| crystal | symmetry | case | method | density of states within about 0.4 eV of the Fermi level [states/eV per atom] | largest spin moment on one atom [μB] |
|---|---|---|---|---|---|
| Al4NiCo2Ir | P4/mmm | point defect Zn(Ni), 1 in 4 | LDA | 0.463 | 0.002 |